According to PBEsol+DMFT, cubic F3InNi (Pm-3m) has a max. long-lived d moment (PM state) of 1.940 μB and an instantaneous d-shell moment (maximum over sites) of 1.956 μB. At the PBEsol+DMFT level, tetragonal Fe4V5W (P4/mmm) shows a max. long-lived d moment (PM state) of 0.684 μB, an instantaneous d-shell moment (maximum over sites) of 1.882 μB and an effective mass enhancement of 1.692. According to PBEsol+DMFT, Ag2MnF6 (C2/m) has a max. long-lived d moment (PM state) of 2.988 μB and an instantaneous d-shell moment (maximum over sites) of 3.112 μB. According to PBEsol+DMFT, tetragonal Co3Sb4Sr2 (P-4m2) has a max. long-lived d moment (PM state) of 0.589 μB, an instantaneous d-shell moment (maximum over sites) of 1.463 μB and an effective mass enhancement of 1.763. At the PBEsol+DMFT level, Hf3TiP4 (P3m1) shows a max. long-lived d moment (PM state) of 0.060 μB, an instantaneous d-shell moment (maximum over sites) of 1.604 μB and an effective mass enhancement of 1.065. At the PBEsol+DMFT level, tetragonal AlFeGa4 (I4/mcm) (under uniaxial strain of +3% in the [110] direction) shows a max. long-lived d moment (PM state) of 0.512 μB, an instantaneous d-shell moment (maximum over sites) of 1.732 μB and an effective mass enhancement of 1.405. According to PBEsol+DMFT, YMnFeSi2 (C2) has a max. long-lived d moment (PM state) of 1.915 μB and an instantaneous d-shell moment (maximum over sites) of 2.569 μB. According to PBEsol+DMFT, tetragonal Mo5Nb2 (I4/mmm) has a max. long-lived d moment (PM state) of 0.049 μB, an instantaneous d-shell moment (maximum over sites) of 1.754 μB and an effective mass enhancement of 1.095. At the PBEsol+DMFT level, cubic AgNb3 (Pm-3n) shows a max. long-lived d moment (PM state) of 0.208 μB, an instantaneous d-shell moment (maximum over sites) of 1.766 μB and an effective mass enhancement of 1.182. According to PBEsol+DMFT, orthorhombic AgAl4CoRu3 (Fmm2) has a max. long-lived d moment (PM state) of 1.472 μB, an instantaneous d-shell moment (maximum over sites) of 1.817 μB and an effective mass enhancement of 2.520. According to PBEsol+DMFT, orthorhombic CuPPdTe2 (Cmc21) has a max. long-lived d moment (PM state) of 0.030 μB, an instantaneous d-shell moment (maximum over sites) of 0.859 μB and an effective mass enhancement of 1.013. At the PBEsol+DMFT level, orthorhombic CaMn2O3 (Cmmm) (at the lattice parameters of CaCu2O3) shows a max. long-lived d moment (PM state) of 4.665 μB and an instantaneous d-shell moment (maximum over sites) of 4.701 μB. At the PBEsol+DMFT level, tetragonal FeGaPt2 (I4/mmm) (under uniaxial strain of +2% in the [001] direction) shows a max. long-lived d moment (PM state) of 2.676 μB and an instantaneous d-shell moment (maximum over sites) of 2.839 μB. At the PBEsol+DMFT level, cubic MoNbTaW (F-43m) (under uniaxial strain of +0.75% in the [001] direction) shows a max. long-lived d moment (PM state) of 0.086 μB, an instantaneous d-shell moment (maximum over sites) of 1.739 μB and an effective mass enhancement of 1.047. According to PBEsol+DMFT, tetragonal AgTi2 (I4/mmm) (under uniaxial strain of +0.75% in the [100] direction) has a max. long-lived d moment (PM state) of 0.103 μB, an instantaneous d-shell moment (maximum over sites) of 1.679 μB and an effective mass enhancement of 1.173. According to PBEsol+DMFT, MoW2S4Se2 (P-3m1) has a max. long-lived d moment (PM state) of 0.133 μB, an instantaneous d-shell moment (maximum over sites) of 1.781 μB and an effective mass enhancement of 1.052. According to PBEsol+DMFT, Ti5CrN6 (C2/m) (remark: not the ground state) has a max. long-lived d moment (PM state) of 1.122 μB, an instantaneous d-shell moment (maximum over sites) of 2.042 μB and an effective mass enhancement of 1.626. At the PBEsol+DMFT level, WCoPt6 (Fmmm) shows a max. long-lived d moment (PM state) of 1.193 μB, an instantaneous d-shell moment (maximum over sites) of 1.744 μB and an effective mass enhancement of 1.884. According to PBEsol+DMFT, monoclinic CrNi2Te4 (C2/m) has a max. long-lived d moment (PM state) of 2.794 μB and an instantaneous d-shell moment (maximum over sites) of 3.166 μB. At the PBEsol+DMFT level, tetragonal MnNi2Pt (P4/mmm) (external pressure of 2.5 GPa) shows a max. long-lived d moment (PM state) of 3.644 μB and an instantaneous d-shell moment (maximum over sites) of 3.792 μB. According to PBEsol+DMFT, L12 Fe3Ga (Pm-3m) has a max. long-lived d moment (PM state) of 1.769 μB and an instantaneous d-shell moment (maximum over sites) of 2.320 μB. According to PBEsol+DMFT, Ru3PtNi2 (P3m1) has a max. long-lived d moment (PM state) of 0.381 μB, an instantaneous d-shell moment (maximum over sites) of 1.584 μB and an effective mass enhancement of 1.749. At the PBEsol+DMFT level, orthorhombic Al4Co (Cmmm) shows a max. long-lived d moment (PM state) of 0.101 μB, an instantaneous d-shell moment (maximum over sites) of 1.330 μB and an effective mass enhancement of 1.170. At the PBEsol+DMFT level, trigonal CoMn2Pt5 (P3m1) shows a max. long-lived d moment (PM state) of 3.761 μB and an instantaneous d-shell moment (maximum over sites) of 3.893 μB.